DFT results

Formula  Symmetry  Method  Result
Mg2Zn4S5Se  P3m1, no. 156  PBEsol  stiffness matrix element C13 42.78 GPa; stiffness matrix element C33 122.3 GPa; stiffness matrix element C44 20.79 GPa; polycrystalline Poisson's ratio ν (Hill average) 0.331; longitudinal wave velocity of the polycrystalline aggregate 5.302 km s⁻¹; aggregate shear-wave velocity VS 2.667 km s⁻¹
K2TeO4  I4/mmm, no. 139  HSE06  stiffness matrix element C13 26.22 GPa; stiffness matrix element C33 93.49 GPa; stiffness matrix element C44 21.94 GPa; polycrystalline Poisson's ratio ν (Hill average) 0.240; longitudinal wave velocity of the polycrystalline aggregate 5.547 km s⁻¹; aggregate shear-wave velocity VS 3.242 km s⁻¹
Bi3O4Br  P4/mmm, no. 123  PBEsol+D3  stiffness matrix element C13 39.53 GPa; stiffness matrix element C33 85.78 GPa; stiffness matrix element C44 28.38 GPa; polycrystalline Poisson's ratio ν (Hill average) 0.290; longitudinal wave velocity of the polycrystalline aggregate 3.655 km s⁻¹; aggregate shear-wave velocity VS 1.989 km s⁻¹
MgCdZn2Se4  P-42m, no. 111  PBEsol  stiffness matrix element C13 48.44 GPa; stiffness matrix element C33 77.19 GPa; stiffness matrix element C44 27.56 GPa; polycrystalline Poisson's ratio ν (Hill average) 0.339; longitudinal wave velocity of the polycrystalline aggregate 4.127 km s⁻¹; aggregate shear-wave velocity VS 2.036 km s⁻¹
MgGa2GeN4  I-42m, no. 121  BEEF-vdW  stiffness matrix element C13 123.4 GPa; stiffness matrix element C33 213.8 GPa; stiffness matrix element C44 137.8 GPa; polycrystalline Poisson's ratio ν (Hill average) 0.251; longitudinal wave velocity of the polycrystalline aggregate 7.434 km s⁻¹; aggregate shear-wave velocity VS 4.285 km s⁻¹
CdPbTeO6  P312, no. 149  BEEF-vdW  stiffness matrix element C13 47.90 GPa; stiffness matrix element C33 99.80 GPa; stiffness matrix element C44 23.43 GPa; polycrystalline Poisson's ratio ν (Hill average) 0.331; longitudinal wave velocity of the polycrystalline aggregate 4.405 km s⁻¹; aggregate shear-wave velocity VS 2.214 km s⁻¹
Pt2CuAu  I4/mmm, no. 139  PBEsol  stiffness matrix element C13 195.9 GPa; stiffness matrix element C33 270.4 GPa; stiffness matrix element C44 62.84 GPa; direction-averaged ωp 5.853 eV; ħω_p,ab 5.839 eV; free-carrier plasma energy in the c direction 5.883 eV
Ag2CuTaTe4  P-42m, no. 111  PBEsol  stiffness matrix element C13 14.50 GPa; stiffness matrix element C33 52.36 GPa; stiffness matrix element C44 13.87 GPa; polycrystalline Poisson's ratio ν (Hill average) 0.267; longitudinal wave velocity of the polycrystalline aggregate 2.558 km s⁻¹; aggregate shear-wave velocity VS 1.442 km s⁻¹